Simulation summary

crystal  symmetry  functional  result
V7Pt  Pm-3, no. 200  r2SCAN meta-GGA  phonon-limited resistivity at 300 K along the best direction in r2SCAN 56.88 μΩ cm; ratio of the highest to the lowest resistivity by direction in r2SCAN 1; phonon-limited resistivity at 77 K by Ziman's formula in r2SCAN 6.08 μΩ cm; rise of the phonon-limited resistivity with temperature at 300 K in r2SCAN 0.38 % per K; Drude lifetime of the electrons at 300 K in r2SCAN 5.8 fs; plasma energy in r2SCAN 3.85 eV
BiGaO3  R3c  r2SCAN meta-GGA  largest coupling of a longitudinal thickness vibration 39.6 %; largest longitudinal piezoelectric strain coefficient 189.5 pC/N; largest longitudinal piezoelectric stress coefficient 5.14 C/m²; largest transverse coefficient e31,f of a clamped film 9.05 C/m²; largest longitudinal piezoelectric voltage coefficient 150.2 mV m/N; largest harvesting figure e31,f²/ε 96.0 GPa
LiBiTe2  Fdd2, no. 43  r2SCAN+D4  formation energy -0.6 eV/atom
CdNiO2  R-3m, no. 166  r2SCAN+U  density 7.66 g/cm³; energy above competing phases 68 meV/atom